Simulation summary

DD-PBE0 on HSE06 geometries predicts that a substitutional C impurity at the Al site paired with a substitutional Mg impurity at the Al site (CAl–MgAl) in alpha-Al2O3 (R-3c) (charge -1, spin 1/2, about C1 symmetry, nucleus: O with 1 C at 1.37 Å, 1 Mg at 2.01 Å and 2 Al at 2.08 to 2.12 Å, 1.37 Å from the atom with the most spin) has an isotropic ¹⁷O hyperfine coupling a of -25.6 MHz, an axial ¹⁷O hyperfine coupling b (A∥ = a + 2b) of -12.4 MHz, a quadrupole coupling eQVzz/h of ¹⁷O of -9.57 MHz and a net spin on the atom (in its Voronoi cell) of 0.061 electrons. DD-PBE0 on HSE06 geometries gives a substitutional Sr impurity at the Hf site paired with an O-site vacancy (SrHf–VO) in HfO2 (Pca21) (charge +1, spin 1/2, on the O site with 3 Hf at a mean 2.10 Å, about C1 symmetry, nucleus: O with 3 Hf at 2.12 to 2.16 Å and 1 Sr at 2.72 Å, 2.66 Å from the atom with the most spin) (remark: this charge is never the stable one; the electron may be partly the host's own) an isotropic ¹⁷O hyperfine coupling a of -5.71 MHz, an axial ¹⁷O hyperfine coupling b (A∥ = a + 2b) of -3.77 MHz and a net spin on the atom (in its Voronoi cell) of 0.020 electrons. DD-PBE0 on HSE06 geometries gives a substitutional Sr impurity at the Zr site paired with an O-site vacancy (SrZr–VO) in monoclinic ZrO2 (P21/c) (charge -1, spin 1/2, on the O site with 3 Zr at a mean 2.09 Å, about C1 symmetry, nucleus: O with 4 Zr at 2.10 to 2.28 Å, 5.54 Å from the atom with the most spin) an isotropic ¹⁷O hyperfine coupling a of -7.86 MHz, an axial ¹⁷O hyperfine coupling b (A∥ = a + 2b) of -1.51 MHz, a quadrupole coupling eQVzz/h of ¹⁷O of -0.76 MHz and a net spin on the atom (in its Voronoi cell) of 0.010 electrons.